[PBE0@PBE] ordered GaSe0.5S0.5, 2D sheet (remark: doubtful): conduction band minimum below the vacuum level = 3.44 eV
[HSE06@PBE] tin monoxide (SnO), 2D sheet, uniaxially strained in-plane by +2%, normal to a shortest lattice vector: conduction band minimum below the vacuum level = 2.72 eV
[r²SCAN] SbBiSeTe2, 2D sheet (remark: doubtful): conduction band minimum below the vacuum level = 4.44 eV
[PBE] antimony sulfide (Sb2S3), 2D sheet: conduction band minimum below the vacuum level = 4.27 eV
[PBEsol] Sn2SO, 2D sheet, biaxial in-plane strain ε = -2% (remark: doubtful): conduction band minimum below the vacuum level = 3.69 eV
[optB88-vdW] InGaS2, sheet (remark: doubtful): conduction band minimum below the vacuum level = 4.72 eV
[revPBE] WS2, sheet, +1.5% biaxial strain in its plane: conduction band minimum below the vacuum level = 4.02 eV
[LDA] lithium tetraiodogallate (LiGaI4), 2D sheet: conduction band minimum below the vacuum level = 5.44 eV
[HSE06@PBE] ordered W0.5Mo0.5O3, 2D sheet, biaxial in-plane strain ε = +0.8% (remark: doubtful): conduction band minimum below the vacuum level = 6.32 eV
[PBE0@PBE] Sb2Ge3O9, 2D sheet, ΔL/L0 = +1.5% along the in-plane direction orthogonal to a shortest lattice vector, other dimensions clamped: conduction band minimum below the vacuum level = 1.44 eV
[PBE] HfSn3S8, sheet: conduction band minimum below the vacuum level = 5.90 eV
[r²SCAN] HfTiS2Se2, 2D sheet, biaxial in-plane strain ε = +0.8%: conduction band minimum below the vacuum level = 5.52 eV
[PBEsol] Al4TeSeS2, 2D sheet (remark: doubtful): conduction band minimum below the vacuum level = 3.96 eV
[HSE06@PBE] WSSe, 2D sheet, biaxial in-plane strain ε = +1.6% (remark: doubtful): conduction band minimum below the vacuum level = 4.07 eV
[PBEsol] BiSbSe2Te, 2D sheet: conduction band minimum below the vacuum level = 4.77 eV
[r²SCAN] Bi, sheet (remark: doubtful: the k-points may have missed a band edge, or a crossing of bands): conduction band minimum below the vacuum level = 3.42 eV
[r²SCAN] ordered GeS0.5Se0.5, 2D sheet, biaxial in-plane strain ε = -1% (remark: doubtful: it relaxed to a cell whose proportions differ from the given one's by over 8%): conduction band minimum below the vacuum level = 3.34 eV
[PW91] Ge2MoCrTe6, sheet, +2% uniaxial strain in its plane, at right angles to a shortest lattice vector, other dimensions held: conduction band minimum below the vacuum level = 4.79 eV
[LDA] GeBiSbSe4, 2D sheet (remark: doubtful): conduction band minimum below the vacuum level = 5.64 eV
[PBE] zirconium diselenide (ZrSe2), 2D sheet, -1.2% uniaxial strain along the shortest lattice vector: conduction band minimum below the vacuum level = 5.15 eV
[PBEsol] molybdenum disulphide (MoS2), 2D sheet: conduction band minimum below the vacuum level = 4.15 eV
[PBEsol] MoSe2, sheet: conduction band minimum below the vacuum level = 3.77 eV
[r²SCAN] tungsten ditelluride (WTe2), 2D sheet: conduction band minimum below the vacuum level = 3.75 eV
[PBE] CdSn5O6, 2D sheet, in the MgSn5O6 lattice (remark: doubtful): conduction band minimum below the vacuum level = 2.77 eV